DFT results

Within MACE-MPA-0 (machine-learned potential), Fe2InZr (space group P4/mmm) (remark: without LO-TO splitting) is found to have an ω_max(Γ) of 217 cm⁻¹.

Within BEEF-vdW, RhTa (space group P4/mmm) (remark: without LO-TO splitting) is found to have an ω_max(Γ) of 194 cm⁻¹.

Al6Ni5 (space group Immm) was studied in EAM (force field) (remark: without LO-TO splitting), where its ω_max(Γ) equals 392 cm⁻¹.

ZnRh7 (space group Fm-3m) was studied in PBEsol (remark: without LO-TO splitting), where its ω_max(Γ) equals 264 cm⁻¹.

CaNNbO2 (space group I4/mcm) was studied in PET-OMat-S (machine-learned potential) (remark: without LO-TO splitting), where its ω_max(Γ) equals 879 cm⁻¹.

Within PBEsol, CuGa3Sc2 (space group P3m1) (remark: without LO-TO splitting) is found to have an ω_max(Γ) of 266 cm⁻¹.

Within EAM (force field), γ-TiAl (space group P4/mmm) (remark: without LO-TO splitting) is found to have an ω_max(Γ) of 288 cm⁻¹.

Within MACE-MPA-0 (machine-learned potential), La2O6SbSc (space group R3) (remark: without LO-TO splitting) is found to have an ω_max(Γ) of 577 cm⁻¹.

Within PET-OMAD-S (machine-learned potential), As3HgZn4 (space group R-3m) (remark: without LO-TO splitting) is found to have an ω_max(Γ) of 209 cm⁻¹.

Within PET-OMat-S (machine-learned potential), Co5Fe3 (space group Pmmm) (remark: without LO-TO splitting) is found to have an ω_max(Γ) of 292 cm⁻¹.

Within MACE-MPA-0 (machine-learned potential), Al3CuNiPtZr3 (space group P-6) (remark: without LO-TO splitting) is found to have an ω_max(Γ) of 310 cm⁻¹.

Within MACE-MPA-0 (machine-learned potential), Bi4LiO14Ta3 (space group C2/c) (remark: without LO-TO splitting) is found to have an ω_max(Γ) of 836 cm⁻¹.

Within r2SCAN, AlCaIn2Mn (space group P4/mmm) (remark: not the ground state; doubtful; without LO-TO splitting) is found to have an ω_max(Γ) of 451 cm⁻¹.

Within PET-OMAD-S (machine-learned potential), Au2In4Pb (space group I4mm) (remark: without LO-TO splitting) is found to have an ω_max(Γ) of 112 cm⁻¹.

Ge8PdPt3 (space group Pm-3m) was studied in SevenNet-l3i5 (machine-learned potential) (remark: without LO-TO splitting), where its ω_max(Γ) equals 183 cm⁻¹.

CS14 (space group R-3m) (at 6 GPa) was studied in PET-OMat-S+D3(BJ) (machine-learned potential) (remark: without LO-TO splitting), where its ω_max(Γ) equals 1520 cm⁻¹.